When the (101) facet of Zn₃AsP (P4₂/nmc) is calculated with r²SCAN, the VBM depth below vacuum is 4.7 eV.
We ran r²SCAN on TiVAl₄B₁₂ (P6mm) and found that its formation energy per atom is -0.3 eV atom⁻¹.